First-principles data

Crystal  Space group  System  Method  Remark  Result
W2C  No. 162  Ir dopant on a W site  r2SCAN  -  Bader charge of Ir -0.32 e; magnetic moment of Ir 0 μB; relaxation volume 0.1 Å³; shortest Ir-C distance 2.07 Å
clean (111) surface of iridium  -  surface Ir atom (bonded to 9 Ir, and to C of the adsorbate; level with the adsorbate-free surface's top heavy atom) beside the adsorbed product of the step C5H5* → C5H4* + H* (earlier: Cp is adsorbed alone), adsorbed at a surface density of 0.98 × 10¹⁴ per cm²  r2SCAN on r2SCAN+rVV10 geometries  the product may have lower forms  Bader charge of Ir (ground state) 0.09 e; Bader charge of Ir (with the core hole, counting its charge) -0.08 e